DFT results

LAK on r²SCAN geometries predicts that an O atom (bonded to 1 Ga and 2 Zn; 3.75 Å from the defect) at an O vacancy (charge +2; the missing O was bonded to 1 In, 1 Ga and 1 Zn; nearest metals In at 2.3 Å, Zn at 2.4 Å, Ga at 2.7 Å, Zn at 2.9 Å and Zn at 3.5 Å) in InGaZnO<sub>4</sub> in a low-density amorphous state at 4.75 g/cm³ (remark: such values missed their lab check; a learned potential made the glass; includes a lasting rearrangement of the glass) has a ¹⁷O quadrupole coupling constant (C_Q) of 4.40 MHz.